Calculated properties

Ge$_2$Bi$_2$Te$_5$ [Cm], under biaxial strain of +2% in the (010) plane
functional: DFT-PBE
maximum distance from Bi to its first-shell neighbors: 3.524 Å
strain perpendicular to the (010) plane: -0.230 %

Ni$_2$GaBi [Pmc2$_1$], ε_[001] = +2.4%, uniaxial
functional: DFT-PBEsol
maximum distance from Bi to its first-shell neighbors: 2.677 Å
mean ε$_{trans}$: -1.048 %

In$_3$GaSbBi$_3$ [Pmm2]
functional: DFT-PBEsol
maximum distance from Bi to its first-shell neighbors: 3.133 Å

PdAuBi$_8$ [C222], ε_[010] = -0.75%, uniaxial
functional: DFT-PBEsol
maximum distance from Bi to its first-shell neighbors: 3.595 Å
mean ε$_{trans}$: 0.240 %

BaSrBi [Imm2], under biaxial strain of -3.6% in the (100) plane
functional: DFT-PBE
maximum distance from Bi to its first-shell neighbors: 3.778 Å
strain perpendicular to the (100) plane: 2.034 %

Ni$_3$Bi$_4$ [C2/m], under biaxial strain of +1% in the (001) plane
functional: DFT-PBE
maximum distance from Bi to its first-shell neighbors: 2.832 Å
strain perpendicular to the (001) plane: -1.179 %

Ba$_2$BiTaO$_6$ [Pmm2]
functional: DFT-PBE
maximum distance from Bi to its first-shell neighbors: 2.455 Å

BiPd [Cmc2$_1$]
functional: DFT-PBE
maximum distance from Bi to its first-shell neighbors: 3.323 Å

Ba4Zn2AsPBi2 [Cm], +3% biaxial strain in the (001) plane
functional: DFT-PBE
maximum distance from Bi to its first-shell neighbors: 2.958 Å
strain perpendicular to the (001) plane: -1.856 %

Ni$_3$Sn$_2$Bi$_2$ [C2/m], under biaxial strain of -2% in the (010) plane
functional: DFT-PBEsol
maximum distance from Bi to its first-shell neighbors: 2.751 Å
strain perpendicular to the (010) plane: 2.051 %

elemental bismuth-IV [Cmce], under biaxial strain of +1% in the (001) plane
functional: DFT-PBE
maximum distance from Bi to its first-shell neighbors: 3.841 Å
strain perpendicular to the (001) plane: -0.664 %

Al$_4$P$_2$BiSb [Pmm2], ε_[010] = -1.2%, uniaxial
functional: DFT-PBEsol
maximum distance from Bi to its first-shell neighbors: 2.668 Å
mean ε$_{trans}$: 0.310 %

BiSbS$_2$I$_2$ [Pmn2$_1$], ε_[100] = +0.5%, uniaxial
functional: PBE+D3(BJ)
maximum distance from Bi to its first-shell neighbors: 2.772 Å
mean ε$_{trans}$: -0.189 %

Bi$_3$SbTe$_6$ [Pm], under biaxial strain of +3% in the (001) plane
functional: PBE+D3(BJ)
maximum distance from Bi to its first-shell neighbors: 3.269 Å
strain perpendicular to the (001) plane: -3.375 %

Bi2Se3O10 [C2/c], -1.2% biaxial strain in the (001) plane
functional: DFT-PBE
maximum distance from Bi to its first-shell neighbors: 2.298 Å
strain perpendicular to the (001) plane: 0.398 %

Ca$_2$BiTaO$_6$ [P2$_1$/c], at 16 gigapascals
functional: DFT-PBEsol
maximum distance from Bi to its first-shell neighbors: 2.201 Å
relative volume variation: -10.45 %